Computed values

## an O vacancy near the interface of Al2O3 on In-terminated InP(001), 0.1 Å into the amorphous Al2O3 from interface 1, the upper cation-terminated (001) face of InP against Al2O3, at a site bonded to 1 Al + 2 In
DFT-r2SCAN results
remark: one site in one model; one charge is only metastable; includes a wider rearrangement of the stack; a charge may be bound only by the small cell; the same calculation in HSE06 missed its lab check
ε(0/-1) − E_VBM, InP: 1.45 eV
ε(-1/-2) − E_VBM, InP: 1.76 eV